Simulation summary

When a neutral Cu vacancy defect (next to 10 Cu and 2 Sn) in SnCu₇ [Fm3̄m] (32-site supercell, μ_Sn at the Sn-rich limit) is calculated with r2SCAN, the formation energy is 0.75 eV. We ran LDA on a neutral Mn vacancy in a sheet of TiMn2S6 (27-atom cell, from the pure elements) (remark: doubtful: it includes the strain energy of another functional's geometry) and found that its formation energy is 3.73 eV. We ran PBEsol+D3 on a neutral Sb vacancy defect in Al₇As₅Sb₂ [I4̄m2] (28-site supercell, all Δμ = 0 relative to the elemental phases) (remark: doubtful: it includes the strain energy of another functional's geometry) and found that its formation energy is 3.34 eV. When a neutral Ag-on-Al antisite in La3AgAl3Ge2 [P31m] (27-atom cell, from the pure elements) is calculated with HSE06 (remark: doubtful: it includes the strain energy of another functional's geometry), the formation energy is 0.15 eV. We ran r2SCAN+SOC on a neutral Ag vacancy defect (site 2 of 2) in InCuAg₂S₄ [I4̄] (32-site supercell, all Δμ = 0 relative to the elemental phases) and found that its formation energy is 1.63 eV. We ran LDA on a neutral Sc-on-Fe antisite in ScBiFe2O6 [Amm2] (30-atom cell, from the pure elements) (remark: not the ground state; doubtful: it includes the strain energy of another functional's geometry) and found that its formation energy is -6.29 eV. We ran HSE06 on a neutral N vacancy defect (site 4 of 4) in ordered Sc₀.₈₇₅Al₀.₁₂₅N [Pmmm] (32-site supercell, all Δμ = 0 relative to the elemental phases) (remark: doubtful: it includes the strain energy of another functional's geometry) and found that its formation energy is 3.62 eV. When a neutral interstitial H atom in Rb₂O (rubidium oxide) [R3̄m] (24-site supercell, μ_Rb at the Rb-rich limit) is calculated with PBEsol, the formation energy is -1.16 eV. When a neutral N vacancy defect (next to 3 Hf and 3 Ti) in Hf₂Ti₅C₂N₅ [P1̄] (28-site supercell, all Δμ = 0 relative to the elemental phases) is calculated with MACE-MPA-0 (machine-learned potential), the formation energy is 3.27 eV. We ran optB88-vdW on a neutral Pd vacancy defect (next to 4 La and 8 Pd) in BiPd₆La [P4/mmm] (32-site supercell, all Δμ = 0 relative to the elemental phases) (remark: doubtful: it includes the strain energy of another functional's geometry) and found that its formation energy is 1.26 eV. We ran PBEsol on a neutral O vacancy defect in rutile-type iridium oxide (24-site supercell, μ_Ir at the Ir-rich limit) and found that its formation energy is 2.25 eV. We ran PBEsol on a neutral Mo vacancy defect in Pd₄Mo [I4/m] (30-site supercell, μ_Mo at the Mo-rich limit) and found that its formation energy is 2.39 eV. We ran HSE06 on the neutral Au self-interstitial in Zn₄Ag₄Au₅ [P1̄] (26-site supercell, all Δμ = 0 relative to the elemental phases) (remark: doubtful: it includes the strain energy of another functional's geometry) and found that its formation energy is 1.37 eV. When a neutral Mo-on-Nb antisite in NbMo5PtAg [Pmm2] (32-atom cell, from the pure elements) is calculated with PBEsol, the formation energy is 0.33 eV. When a neutral Si vacancy in BaAg2SiSe2Te2 [C2] (32-atom cell, from the pure elements) is calculated with r2SCAN, the formation energy is 2.49 eV. We ran GAM on a neutral In-on-As antisite (site 2 of 4) in ordered In₀.₂₅Ga₀.₇₅As [P3m1] (32-site supercell, all Δμ = 0 relative to the elemental phases) (remark: doubtful: it includes the strain energy of another functional's geometry) and found that its formation energy is 2.50 eV. We ran SevenNet-0 (machine-learned potential) on a neutral Ge vacancy defect (next to 3 Ge and 1 Sn) in ordered Sn₀.₄Ge₀.₆ [Cm] (30-site supercell, μ_Sn at the Sn-rich limit) (remark: doubtful: a label or description may not fit the structure that was computed) and found that its formation energy is 0.48 eV. We ran HSE06 on a neutral Cu-on-Mg antisite in CuAu₂Y₃Mg₃ [P31m] (27-site supercell, all Δμ = 0 relative to the elemental phases) (remark: doubtful: it includes the strain energy of another functional's geometry) and found that its formation energy is 0.35 eV. When a neutral Ag-on-Sc antisite (next to 4 Ag and 9 Sc) in AgRuSc₄ [P4/mmm] (24-site supercell, all Δμ = 0 relative to the elemental phases) is calculated with r2SCAN, the formation energy is -0.04 eV. We ran r2SCAN+rVV10 on a neutral Se vacancy defect (site 3 of 7) in W₃NbSe₇Te [P3m1] (48-site supercell, all Δμ = 0 relative to the elemental phases) and found that its formation energy is 3.71 eV. We ran rVV10 on a neutral H interstitial in MgTa3B8 [P6/mmm] (48-atom cell, from the pure elements) (remark: doubtful: it includes the strain energy of another functional's geometry) and found that its formation energy is 1.01 eV. We ran HSE06 on a neutral Ta vacancy defect (14-fold site) in WTa₈ [I4/mmm] (27-site supercell, μ_W at the W-rich limit) (remark: doubtful: it includes the strain energy of another functional's geometry) and found that its formation energy is 4.04 eV. We ran HSE06 on a neutral Pd-on-Ag antisite in Ag₂Au₉Pd [P4/mmm] (24-site supercell, all Δμ = 0 relative to the elemental phases) (remark: doubtful: it includes the strain energy of another functional's geometry) and found that its formation energy is -0.34 eV. We ran PET-MAD-S 1.6 (machine-learned potential) on a neutral Ga vacancy defect in GaHfS [P4/nmm] (24-site supercell, all Δμ = 0 relative to the elemental phases) and found that its formation energy is 1.77 eV.